bare Ni(111), ordered monolayer of the sulfonic acid C8H18O3S (R-SO3H → RSO3* + ½ H2, R = octyl), 3.21 molecules per nm², 1 per cell; rev-vdW-DF2 (remark: this kind of calculation missed its lab check); monolayer height, measured from the uncoated surface's highest atom to the molecules' highest atom with H omitted 8.6 Å
amorphous Ga-Zn mixed oxide with a molar Ga-to-Zn ratio of 5:1, H atom (neighbours Ga at 1.58 Å (which has 3 O), Zn at 1.85 Å (4 O); nearest O at 2.45 and 2.61 Å) at interstitial H (charge -1; as H on metal; nearest metals Ga at 1.6 Å, Zn at 1.9 Å, Ga at 3.0 Å, Ga at 3.2 Å and Ga at 3.2 Å); HSE06 on r2SCAN geometries (remark: such values missed their lab check, which had only other elements; a learned potential made the glass; usually not the lowest form at this charge); NQCC C_Q for ²H 0.085 MHz; electric field gradient asymmetry parameter 0.17
GaN(10-10) surface with each top-layer Ga capped by one NH2 and each top-layer N by one H, band of the bend of NH bonded to three Ga (2 modes per cell) at the reacting site after the step N-H* + SiMe3(NMe2) → N-SiMe3* + HNMe2, 1.0 nm² cell; r2SCAN+rVV10 (remark: not checked against measurements; the product may have lower forms); out-of-plane IR intensity per cell 5.1 km/mol
monolayer MoS2 with an adsorbed Re_3 cluster, unreacted with the surface; r2SCAN+rVV10 (remark: this method missed its lab check; rests on an intact structure that is metastable against reacting with the surface); E(heaped or upright) − E(flat-lying) -0.93 eV